DFT results

Within HISS, an O vacancy with added S near the interface of amorphous ZrO2 on amorphous Al2O3 (0.1 Å into the amorphous Al2O3 from interface 1) (remark: one site in one model; a metastable level in HSE06; the defect moves or rebonds away from this site; includes a wider rearrangement of the stack; an unsure charge correction; the same calculation in HSE06 missed its lab check) is found to have an Et − Ev (+5/+4), a-ZrO₂ of 1.78 eV.